Calculated properties

Q: What does RPBE ΔSCF on r²SCAN+rVV10 geometries give for a surface Ru atom (bonded to H and 9 Ru, and to Al of the adsorbate; 1.2 Å below the adsorbate-free surface's top heavy atom) beside intact adsorbed AlHMe2 on Ru(0001)-p(2×2)-O (θ = 1/4, hcp sites) (surface coverage 0.99 nm⁻²) (remark: its lab check passed, but had no case like this; partly dissociated, with a bond stretched by over 18%; at best metastable, as a reacted form is lower)?
A: The Ru 3d5/2 core-level binding energy relative to E_F (calibrated against one experimental peak) is 279.69 eV and the E_B(Ru 3d5/2) − E_B(substrate Ru 3d5/2) is -0.31 eV.